First-principles data

Ag1 Fe4 O12 V3 [No. 12] by r2SCAN meta-GGA → magnetic moment 0.10 μB per atom
C1 Cr1 N2 Nb2 [No. 44] by r2SCAN meta-GGA → magnetic moment 0.36 μB per atom